First-principles data

The removal of one surface atom as NH3(g) on AlN(10-10), with one NH2 on each top Al and one H on each top N, after adsorbing 2.2 HCl per nm² (in-plane supercell area: 0.93 nm2) was studied in rev-vdW-DF2//r2SCAN+rVV10 (remark: not checked against measurements; an upper bound), where its energy cost of removal at the easiest site found, with any ligands abstracted from the surface equals 0.80 eV.
Within rev-vdW-DF2//r2SCAN+rVV10, the removal of one surface atom as H2O(g) on aminated monoclinic HfO2(001), with 3.8 bridging NH2 and 3.8 bridging OH per nm², after adsorbing 1.9 HCl per nm² (1.05 nm² cell) (remark: not checked against measurements; a rebuilt layer, which a real surface needn't reach; an upper bound; the starting surface has a lower form) is found to have an energy cost of removal at the easiest site found, with any ligands abstracted from the surface of 2.08 eV.
The removal of one surface atom as CuO(g) on initially bare Cu(100), after adsorbing 1.0 O per nm² (1.01 nm² cell) was studied in RPBE//r2SCAN+rVV10 (remark: not checked against measurements; an upper bound), where its energy cost of removal at the easiest site found, with any ligands abstracted from the surface equals 4.68 eV.
The removal of one surface atom as AlCl3(g) on initially bare a-Al2O3 with 2.7 HCl adsorbed per nm² (in-plane supercell area: 1.11 nm2) was studied in r2SCAN+rVV10 (remark: not checked against measurements; a rebuilt layer, which a real surface needn't reach; an upper bound; one patch of a glass that a learned potential made), where its energy cost of removal at the easiest site found, with any ligands abstracted from the surface equals 7.29 eV.
Within HSE06//r2SCAN+rVV10, the removal of one surface atom as SiF3(g) on dimer-reconstructed Si(100)-(2×1) surface, each dimer atom capped by one H, after uptake of 5.1 HF nm⁻² (in-plane supercell area: 1.18 nm2) (remark: not checked against measurements; a rebuilt layer, which a real surface needn't reach; an upper bound) is found to have an energy cost of removal at the easiest site found, with any ligands abstracted from the surface of 2.82 eV.
Within HSE06//r2SCAN+rVV10, the removal of one surface atom as GaCl3(g) on InGaZnO4 (amorphous, initially bare) after 2-for-1 substitution of Cl for O at 1.7 O sites per square nanometer (in-plane supercell area: 1.16 nm2) (remark: not checked against measurements; an upper bound; one patch of a glass that a learned potential made) is found to have an energy cost of removal at the easiest site found, with any ligands abstracted from the surface of 4.94 eV.
Within RPBE//r2SCAN+rVV10, the removal of one surface atom as Mo(g) on N/Mo(110) with 10.7 N atoms nm⁻² adsorbed on the originally clean surface (in-plane supercell area: 0.84 nm2) (remark: not checked against measurements; a rebuilt layer, which a real surface needn't reach; an upper bound) is found to have an energy cost of removal at the easiest site found, with any ligands abstracted from the surface of 5.63 eV.
Within r2SCAN+rVV10, the removal of one surface atom as PH3(g) on InP(110) surface carrying 2.7 adsorbed hydrogen atoms per nm², with no adsorbates beforehand (in-plane supercell area: 1.47 nm2) (remark: not checked against measurements; an upper bound) is found to have an energy cost of removal at the easiest site found, with any ligands abstracted from the surface of 1.48 eV.
The removal of one surface atom as AlCl(g) on Cl/Al(111) with 1.2 Cl atoms nm⁻² adsorbed on the originally clean surface (in-plane supercell area: 0.83 nm2) was studied in r2SCAN+rVV10 (remark: not checked against measurements; an upper bound), where its energy cost of removal at the easiest site found, with any ligands abstracted from the surface equals 2.70 eV.
The removal of one surface atom as SiF4(g) on Si0.5Ge0.5(100)-(2×1), one H per dimer atom, with 3.3 HF nm⁻² adsorbed (in-plane supercell area: 1.23 nm2) was studied in HSE06//r2SCAN+rVV10 (remark: not checked against measurements; a rebuilt layer, which a real surface needn't reach; an upper bound; one random arrangement of the alloy), where its energy cost of removal at the easiest site found, with any ligands abstracted from the surface equals 1.34 eV.
Within rev-vdW-DF2//r2SCAN+rVV10, the removal of one surface atom as InCl3(g) on hydroxylated bixbyite In2O3(111), with 3.4 bridging OH per nm², after replacing 3.4 OH per nm² by Cl (1.78 nm² cell) (remark: not checked against measurements; an upper bound) is found to have an energy cost of removal at the easiest site found, with any ligands abstracted from the surface of 5.40 eV.
Within rev-vdW-DF2//r2SCAN+rVV10, the removal of one surface atom as Pt(g) on Br/Pt(111) with 1.2 Br atoms nm⁻² adsorbed on the originally clean surface (in-plane supercell area: 0.80 nm2) (remark: not checked against measurements; an upper bound; r2SCAN+rVV10's magnetism here may be an artefact) is found to have an energy cost of removal at the easiest site found, with any ligands abstracted from the surface of 6.65 eV.